{"compound": "NiIr3Si4", "space_group": "P2_1/m, monoclinic", "method": "r2SCAN", "shear modulus G [GPa]": 99, "tensile modulus [GPa]": 258}
{"compound": "CsZr4Si4Te4", "space_group": "Cmmm", "method": "r2SCAN+rVV10", "shear modulus G [GPa]": 30, "tensile modulus [GPa]": 74}
{"compound": "TiTa3Co8Ga3Si", "space_group": "Pm-3m, cubic", "method": "r2SCAN", "shear modulus G [GPa]": 107, "tensile modulus [GPa]": 275}
{"compound": "Cs15KLi16Co7O28(CO4)", "space_group": "P1, triclinic", "method": "r2SCAN+U", "shear modulus G [GPa]": 20, "tensile modulus [GPa]": 52}
{"compound": "LuNi4", "space_group": "P3_112, trigonal", "method": "r2SCAN", "shear modulus G [GPa]": 71, "tensile modulus [GPa]": 187}
{"compound": "V4GaSiC2", "space_group": "P-6m2, hexagonal", "method": "r2SCAN", "shear modulus G [GPa]": 131, "tensile modulus [GPa]": 323}
{"compound": "SmPaO4", "space_group": "R-3m", "method": "r2SCAN", "shear modulus G [GPa]": 92, "tensile modulus [GPa]": 238}
{"compound": "Zr3TiIn4Si6Te2", "space_group": "P2_1/m, monoclinic", "method": "r2SCAN+rVV10", "shear modulus G [GPa]": 45, "tensile modulus [GPa]": 111}
{"compound": "K2VSbSe2S3", "space_group": "Ama2, orthorhombic", "method": "r2SCAN+rVV10", "shear modulus G [GPa]": 7, "tensile modulus [GPa]": 19}
{"compound": "LuCoC2", "space_group": "Amm2, orthorhombic", "method": "r2SCAN", "shear modulus G [GPa]": 108, "tensile modulus [GPa]": 273}
{"compound": "wurtzite AlAs", "space_group": "P6_3mc, hexagonal", "method": "r2SCAN", "shear modulus G [GPa]": 44, "tensile modulus [GPa]": 110, "observed": "AlAs (F-43m): shear modulus 42.4 GPa, Young's modulus 116 GPa"}
{"compound": "As2Te3", "space_group": "C2", "method": "r2SCAN+rVV10", "shear modulus G [GPa]": 11, "tensile modulus [GPa]": 28}